First-principles data

orthorhombic TiCuAl [Imma] was studied in PBEsol, where its maximum local magnetic moment equals 0.65 Bohr magnetons, its magnetic polarization J equals 0.24 T, its abs(P(E_F)) equals 21 % and its energy advantage of parallel spin alignment over the best alternative arrangement equals 11 meV per magnetic atom. Zr3CuGa3 [C2/m] was studied in r2SCAN, where its V/N equals 18.0 Å^3/atom. trigonal Tl4V2O7 [P-3m1] was studied in r2SCAN, where its r2SCAN-calculated ε_inf equals 4.99. CsCl-type LaTl [Pm-3m] was studied in RPA on RPBE's orbitals, for r2SCAN's lowest face, where its surface energy in the random phase approximation equals 0.98 J m-2. the hexagonal InZr3N2 (10-10) surface [P63/mmc] was studied in r2SCAN (remark: on (10−10), with the saddle 0.07 eV below the gas), where its energy barrier for dissociating gaseous H2 on the surface (r²SCAN) equals 0 eV. Within r2SCAN, tetragonal NbP [I41md] is found to have a total magnetic moment per atom of 0.00 Bohr magnetons per atom. Within r2SCANh, orthorhombic BaMg15Se8S8 [Fmm2] (non-spin-polarized) is found to have a ρ_calc of 2.85 g cm⁻³. Within r2SCAN, columbite-type CdTa2O6 is found to have a bulk modulus K of 150 GPa. Within r2SCAN, orthorhombic HfCoGe [Pnma] is found to have a V/N of 15.1 Å^3/atom. HfTaNb [P4/nmm] was studied in r2SCAN, where its formation energy per atom equals 0.07 eV per atom. Within G0W0 from HSE06 (with r2SCAN's spin-orbit coupling added), tetragonal Hg2Cd2ZnTe5 [I-4m2] (start: HSE06) is found to have a spin-orbit-corrected minimum direct gap from HSE06-based G₀W₀ of 0.88 eV and a minimum direct gap minus fundamental gap (G0W0 on HSE06, with spin-orbit coupling) of 0.00 eV. Within r2SCAN+rVV10, orthorhombic Sc3Bi2Se [Fddd] is found to have a formation energy per atom of -1.15 eV per atom.